* CuMnAm2O6 in P2_1/c, no. 14: r²SCAN+U number of electrons in occupied 5f states per Am atom 6.2, Am 5f-band center vs. E_F (occupied states) -0.96 eV, number of electrons in occupied 2p states per O atom 4.9, O 2p-band center vs. E_F (occupied states) -4.09 eV
* In2GaNpCl6 in R3, no. 146: r²SCAN+U number of electrons in occupied 6d states per Np atom 1.6, number of electrons in occupied 5f states per Np atom 4.2, mean energy of the filled neptunium 5f states measured from the valence band edge -0.31 eV, number of electrons in occupied 3p states per Cl atom 5.4, mean energy of the filled chlorine 3p states measured from the valence band edge -3.23 eV
* Pd3Te2Se2 in C2/m, no. 12: r2SCAN number of electrons in occupied 4p states per Se atom 4.4, Se 4p-band center vs. E_F (occupied states) -3.34 eV
* Ba4Bi2N in I4/mmm, no. 139: r²SCAN+rVV10 number of electrons in occupied 2p states per N atom 4.5, N 2p-band center vs. E_F (occupied states) -1.46 eV
* Ni2GeSi in P2_1/m, no. 11: r2SCAN number of electrons in occupied 3p states per Si atom 2.9, Si 3p-band center vs. E_F (occupied states) -4.56 eV
* NdGaGe2O7 in P21/c: r2SCAN number of electrons in occupied 4s states per Ge atom 0.6, mean energy of the filled germanium 4s states measured from the valence band edge -7.06 eV, number of electrons in occupied 4p states per Ge atom 1.0, mean energy of the filled germanium 4p states measured from the valence band edge -3.87 eV, number of electrons in occupied 2p states per O atom 5.0, mean energy of the filled oxygen 2p states measured from the valence band edge -2.23 eV
* Cs2MnGaS4 in Fddd: r²SCAN+rVV10 number of electrons in occupied 4p states per Ga atom 1.8, number of electrons in occupied 3p states per S atom 4.9, mean energy of the filled sulfur 3p states measured from the valence band edge -2.35 eV
* In4GaSn in C2/m, no. 12: r2SCAN number of electrons in occupied 5s states per In atom 1.3, In 5s-band center vs. E_F (occupied states) -4.78 eV, number of electrons in occupied 5p states per In atom 1.7, In 5p-band center vs. E_F (occupied states) -3.49 eV, number of electrons in occupied 4s states per Ga atom 1.2, Ga 4s-band center vs. E_F (occupied states) -6.04 eV
* CaCo3Pd4O12 in Im-3, no. 204: r²SCAN+U number of electrons in occupied 3d states per Co atom 7.1, Co 3d-band center vs. E_F (occupied states) -3.93 eV, number of electrons in occupied 4d states per Pd atom 8.0, Pd 4d-band center vs. E_F (occupied states) -4.31 eV, number of electrons in occupied 2p states per O atom 5.0, O 2p-band center vs. E_F (occupied states) -4.32 eV
* Na2YIrO6 in P21/c: r2SCAN number of electrons in occupied 4d states per Y atom 1.2, Y 4d-band center vs. E_F (occupied states) -3.18 eV, number of electrons in occupied 5d states per Ir atom 5.8, Ir 5d-band center vs. E_F (occupied states) -5.83 eV, number of electrons in occupied 2p states per O atom 4.9, O 2p-band center vs. E_F (occupied states) -2.75 eV
* BiMnS2Cl in Pnma: r2SCAN number of electrons in occupied 6s states per Bi atom 1.9, mean energy of the filled bismuth 6s states measured from the valence band edge -10.31 eV, number of electrons in occupied 6p states per Bi atom 2.2, number of electrons in occupied 3d states per Mn atom 5.3, mean energy of the filled manganese 3d states measured from the valence band edge -2.54 eV, number of electrons in occupied 3p states per S atom 4.8
* HfFeNiAl in F-43m, no. 216: r2SCAN number of electrons in occupied 5d states per Hf atom 3.2, Hf 5d-band center vs. E_F (occupied states) -2.71 eV, number of electrons in occupied 3d states per Fe atom 7.0, Fe 3d-band center vs. E_F (occupied states) -1.50 eV, number of electrons in occupied 3d states per Ni atom 8.8, Ni 3d-band center vs. E_F (occupied states) -2.45 eV